Task: estimate the LC-ωPBE-D3(BJ)/SMD//B3LYP-D4 result for the aqueous cleavage of the Si-O bond of Si(CH3)3-OSi(OH)3 (a cluster model of a silylated oxide or low-k film) by water (helped by NH3) (3 additional explicit water molecules, 1 M etchant, associative pathway, not the lowest path found) (remark: this method missed its lab check).
Answer: overall free-energy barrier ΔG‡ (25 °C, largest climb from the reactants or any earlier minimum) 101.2 kJ/mol

Task: estimate the r²SCAN-D4/SMD//B3LYP-D4 result for the aqueous cleavage of the Sn-O bond of Sn(OH)3-OIn(OH)2(H2O) (a cluster model of an oxide of In, Ga, Zn or Sn, such as IGZO or ITO) by HF2⁻ (3 extra explicit H2O, [etchant] = 1 M, incoming ligand coordinates to the metal first) (remark: this method missed its lab check; the metal has fewer neighbors than in many solids, so may react far more easily than its film; the metal may hold too few waters; ωB97M-V's barriers on metals are below measured ones; forms with a further bridge, which can be much lower, were left out).
Answer: overall free-energy barrier ΔG‡ (25 °C, largest climb from the reactants or any earlier minimum) 55.2 kJ/mol and per-bond log10 TST rate (rate in s⁻¹) for 1 M etchant at T = 25 °C 3.1

Task: estimate the ωB97M-V/C-PCM//B3LYP-D4 result for the aqueous cleavage of the B-O bond of B(OH)2-OSi(OH)3 (a cluster model of borosilicate glass) by H3PO4 with H3O⁺ (3 further explicit waters, etchant at 1 mol/L, its parts already together, associative path) (remark: this method missed its lab check).
Answer: overall free-energy barrier ΔG‡ (25 °C, largest climb from the reactants or any earlier minimum) 61.3 kJ/mol and log10 of the Eyring rate constant per bond (s⁻¹) at 25 °C and 1 M preassociated etchant 2.1

Task: estimate the ωB97M-V/SMD//B3LYP-D4 result for Ge–Ge bond cleavage in GeH(GeH3)(SiH3)-GeH3 (SiGe cluster model) by H2O in aqueous solution (alternative direct route with no adduct rather than the lowest route found, in neat water with 3 additional explicit waters) (remark: this method missed its lab check; rough, as a constrained structure stands in for a saddle; ωB97M-V's barriers for Ge and SiGe are far above those from measured etch rates).
Answer: overall free-energy barrier ΔG‡ (25 °C, largest climb from the reactants or any earlier minimum) 178.0 kJ/mol

Task: estimate the PBE0-D3(BJ)/SMD//B3LYP-D4 result for the aqueous cleavage of the Si-O bond of Si(OH)2-O in the ring Si(OH)2O(SiH2O)4 (a cluster model of SiO2) by water (+3 explicit H2O, pure H2O, associative, not the lowest path found) (remark: this method missed its lab check).
Answer: overall free-energy barrier ΔG‡ (25 °C, largest climb from the reactants or any earlier minimum) 77.6 kJ/mol

Q: What does r²SCAN-D4/SMD//B3LYP-D4 give for the Si(SiH3)2(OH)-SiH3 + HO2⁻ reaction in water (Si–Si bond oxidation, silicon cluster model) (1 further explicit water, etchant at 1 mol/L, multistep oxidation) (remark: this method missed its lab check; with so few waters the separated reactants lie too high, so the etchant seems too reactive)?
A: The overall free-energy barrier ΔG‡ (25 °C, largest climb from the reactants or any earlier minimum) is 32.0 kJ/mol and the per-bond log10 TST rate (rate in s⁻¹) for 1 M etchant at T = 25 °C is 7.2.

Task: estimate the ωB97M-V/C-PCM//B3LYP-D4 result for Si–N bond rupture upon H3PO4 attack on the silicon nitride model compound Si(NHSiH3)2(OH)-NHSiH3 in aqueous media (microsolvated by 3 extra waters, 1 mol/L etchant, associative route) (remark: this method missed its lab check; the vibrations don't confirm a saddle; ωB97M-V's Si-N barriers are far below those from measured etch rates).
Answer: overall free-energy barrier ΔG‡ (25 °C, largest climb from the reactants or any earlier minimum) 47.1 kJ/mol and per-bond log10 TST rate (rate in s⁻¹) for 1 M etchant at T = 25 °C 4.5

Task: estimate the DLPNO-CCSD(T)/CBS//B3LYP-D4 plus ωB97M-V/SMD solvation result for the acid hydrolysis of the Si–Si bond in the silicon cluster model SiH(SiH3)(OH)-SiH3 by H3O⁺ in aqueous solution (3 extra explicit H2O, [etchant] = 1 M, direct, adduct-free alternative to the lowest pathway found) (remark: this method missed its lab check; probably too high, as the hydronium must stay beside the bond).
Answer: overall free-energy barrier ΔG‡ (25 °C, largest climb from the reactants or any earlier minimum) 168.8 kJ/mol